Computed values

A native Si interstitial in quartz (SiO₂) (space group P3₂21, #154) (charge +1, spin 1/2, about C1 symmetry, nucleus: O with 2 Si at 1.61 to 1.63 Å, part of the defect, 5.36 Å from the atom with the most spin) was studied in r²SCAN on HSE06 geometries (remark: the state is in doubt; in a test radical the isotropic part was over 25% off the all-electron value), where its isotropic ¹⁷O hyperfine coupling a equals -0.17 MHz and its axial ¹⁷O hyperfine coupling b (A∥ = a + 2b) equals -0.11 MHz.
A La–H defect pair (La_Hf–Hᵢ) in m-HfO₂ (charge +1, spin 1/2, about C1 symmetry, nucleus: O with 2 Hf at 2.05 to 2.10 Å, 1 O at 2.09 Å and 1 La at 2.34 Å, with the most spin) was studied in r²SCAN on HSE06 geometries (remark: in a test radical the isotropic part was over 25% off the all-electron value), where its isotropic ¹⁷O hyperfine coupling a equals -78.7 MHz and its axial ¹⁷O hyperfine coupling b (A∥ = a + 2b) equals -76.1 MHz.